Calculated properties

crystal & case & method & remark & result \\
\hline
free pair of neutral lutetium and tantalum atoms & lowest-lying state found, unrestricted orbitals & scalar-relativistic PBE0 & unlike r2SCAN's & net number of unpaired electrons at 0.45 Å 2; net number of unpaired electrons at 1.4 Å 2; net number of unpaired electrons at 1.5 Å 2; net number of unpaired electrons at 1.6 Å 2; net number of unpaired electrons at 1.8 Å 2; net number of unpaired electrons at 2.2 Å 6 \\
free pair of neutral tantalum and mercury atoms & lowest-lying state found, unrestricted orbitals & scalar-relativistic CCSD(T) & less sure, as one determinant describes the pair poorly; unlike r2SCAN's & net number of unpaired electrons at 2 Å 3 \\